DFT results

[DFT-PBEsol] Ca4CdTe5 (I4/mmm, no. 139): heat of formation = -1.36 eV atom⁻¹
[ωB97X] Y2Tl2SSe3 (P3m1, no. 156): calculated band gap = 5.67 eV